At the PBEsol ΔSCF on r²SCAN+rVV10 geometries level, a surface P atom (bonded to 3 In, and to Si of the adsorbate; 0.4 Å below the adsorbate-free surface's top heavy atom) beside reacted SiH2Cl2 (split into ClH2Si (on P) and Cl (on In)) on bare InP(110) (coverage 0.68 per nm²) (remark: its lab check passed, but had no case like this; other products may be lower) shows a P 2p3/2 core ionization energy (relative to the vacuum level of the surface with no adsorbate, calibrated using one experimental peak) of 134.06 eV and a P 2p3/2 binding energy shift relative to the substrate peak of 0.55 eV.
According to r²SCAN ΔSCF on r²SCAN+rVV10 geometries, a P atom (bonded to 3 H, and to Hf of the surface) of intact adsorbed PH3 on (001)-oriented monoclinic HfO2 after surface hydroxylation (7.6 × 10¹⁴ OH/cm² in bridging sites) (surface coverage 0.95 nm⁻²) (remark: its lab check passed, but had no case like this) has a P 2p3/2 core ionization energy (relative to the vacuum level of the surface with no adsorbate, calibrated using one experimental peak) of 136.57 eV.